r2SCAN with semicore states gives an O atom (bonded to 1 In, 1 Ga and 1 Zn at 1.83 to 2.25 Å) in glassy InGaZnO4 (undefected host, quenched structure no. 5) (remark: such values missed their lab check; a learned potential made the glass) a ¹⁷O C_Q of 5.85 MHz.